crystal  space group  functional  result  experiment
rubidium barium copper telluride RbBaCu2Te4  P4mm  r²SCAN  volumetric mass density 5.85 g/cc; ΔE vs. competing phases 39 meV atom⁻¹; atomization energy per atom 3.27 eV per atom; electronic DOS g(EF) 0.27 per eV per atom  -
calcium niobium nitride CaNb2N2  R-3m  r²SCAN  volumetric mass density 6.18 g/cc; ΔE vs. competing phases 52 meV atom⁻¹; atomization energy per atom 6.03 eV per atom; electronic DOS g(EF) 0.24 per eV per atom  -
cubic Ni4N  -  PBEsol  volumetric mass density 8.34 g/cc; electronic DOS g(EF) 1.51 per eV per atom  -
thallium tin sulfide Tl2SnS3  C2/m  r²SCAN  volumetric mass density 6.11 g/cc; ΔE vs. competing phases 11 meV atom⁻¹; atomization energy per atom 3.20 eV per atom  density = 6.34 g/cm³ (monoclinic)
Sc-Hf-Co-Ni compound Sc3Hf6Co2Ni6  P-31m  r²SCAN  volumetric mass density 9.94 g/cc; ΔE vs. competing phases 99 meV atom⁻¹; atomization energy per atom 5.50 eV per atom; electronic DOS g(EF) 0.68 per eV per atom  -
calcium thulium sulfide Ca3Tm2S5  R-3m  PBE  volumetric mass density 4.74 g/cc; ΔE vs. competing phases 10 meV atom⁻¹; electronic DOS g(EF) 0.26 per eV per atom  -
barium palladium germanide BaPd4Ge4  I422  r²SCAN  volumetric mass density 7.86 g/cc; atomization energy per atom 4.31 eV per atom; electronic DOS g(EF) 0.257 per eV per atom  -
NdRu3Si2  P6/mmm  r²SCAN  volumetric mass density 8.51 g/cc; ΔE vs. competing phases 114 meV atom⁻¹; electronic DOS g(EF) 0.69 per eV per atom  -